Computed values

MoSi2 [I4/mmm], P migration by the interstitial mechanism, on the way P takes a site of Si and pushes that atom out, in the fastest direction, along [001], under 1 bar each of PH3 and H2, as if the solution stayed dilute and no compound formed
functional: r2SCAN+rVV10 + harmonic transition-state theory on rescaled r2SCAN geometries and vibrations
remark: not checked against measurements
log₁₀[Φ/(atoms m⁻¹ s⁻¹)] at 100 °C: -68.7
log₁₀[Φ/(atoms m⁻¹ s⁻¹)] at 400 °C: -27.5
log₁₀[Φ/(atoms m⁻¹ s⁻¹)] at 800 °C: -8.2

RuAl [Pm-3m], Br migration by the interstitial mechanism, under 1 bar each of HBr and H2, as if the solution stayed dilute and no compound formed
functional: RPBE + harmonic transition-state theory on rescaled r2SCAN geometries and vibrations
remark: not checked against measurements; the small cell strains the interstitial, raising its energy; the small cell strains the saddle, raising its energy
log₁₀[Φ/(atoms m⁻¹ s⁻¹)] at 100 °C: -95.7
log₁₀[Φ/(atoms m⁻¹ s⁻¹)] at 400 °C: -45.3
log₁₀[Φ/(atoms m⁻¹ s⁻¹)] at 800 °C: -21.9

MoN [#62], interstitial Br diffusion, at rest Br takes a site of N and pushes that atom out, in the fastest direction, along [010], under 1 bar of Br2, as if the solution stayed dilute and no compound formed
functional: r2SCAN + harmonic transition-state theory
remark: not checked against measurements; the defect's cell may have distorted, which slightly raises its energy; the small cell strains the interstitial, raising its energy; the small cell strains the saddle, raising its energy; the barrier along one axis is at rougher settings; one hop wasn't confirmed by a DFT saddle, so a barrier may be higher; a lower path may have been missed
log₁₀[Φ/(atoms m⁻¹ s⁻¹)] at 100 °C: -156.2
log₁₀[Φ/(atoms m⁻¹ s⁻¹)] at 400 °C: -79.2
log₁₀[Φ/(atoms m⁻¹ s⁻¹)] at 800 °C: -43.4

TiSi [Pnma], I migration by the interstitial mechanism, at rest I takes a site of Si and pushes that atom out, in the fastest direction, along [100], under 1 bar each of HI and H2, as if the solution stayed dilute and no compound formed
functional: PBEsol + harmonic transition-state theory on rescaled r2SCAN geometries and vibrations
remark: not checked against measurements; the lowest interstitial has a host atom off its site, which may take a high barrier to reach; in the undisturbed crystal it would dissolve less, bind to vacancies much more strongly and perhaps move faster; the small cell strains the interstitial, raising its energy; the small cell strains the saddle, raising its energy; one saddle of the network is mostly a move of host atoms, with an assumed prefactor
log₁₀[Φ/(atoms m⁻¹ s⁻¹)] at 100 °C: -112.6
log₁₀[Φ/(atoms m⁻¹ s⁻¹)] at 400 °C: -54.8
log₁₀[Φ/(atoms m⁻¹ s⁻¹)] at 800 °C: -28.0

TaN [#189], interstitial C diffusion, at rest C takes a site of N and pushes that atom out, in the fastest direction, along [001], under 1 bar each of CH4 and H2, as if the solution stayed dilute and no compound formed
functional: r2SCAN+rVV10 + harmonic transition-state theory on rescaled r2SCAN geometries and vibrations
remark: not checked against measurements; the lowest interstitial has a host atom off its site, which may take a high barrier to reach; in the undisturbed crystal it would dissolve less, bind to vacancies much more strongly and perhaps move faster; one saddle of the network is mostly a move of host atoms, with an assumed prefactor; a lower path may have been missed; reaching this path from the most stable site may cost more
log₁₀[Φ/(atoms m⁻¹ s⁻¹)] at 100 °C: -76.7
log₁₀[Φ/(atoms m⁻¹ s⁻¹)] at 400 °C: -30.3
log₁₀[Φ/(atoms m⁻¹ s⁻¹)] at 800 °C: -8.5

TiRu [#221], interstitial C diffusion, under 1 bar each of CH4 and H2, as if the solution stayed dilute and no compound formed
functional: r2SCAN + harmonic transition-state theory
remark: not checked against measurements
log₁₀[Φ/(atoms m⁻¹ s⁻¹)] at 100 °C: -29.1
log₁₀[Φ/(atoms m⁻¹ s⁻¹)] at 400 °C: -3.8
log₁₀[Φ/(atoms m⁻¹ s⁻¹)] at 800 °C: 8.3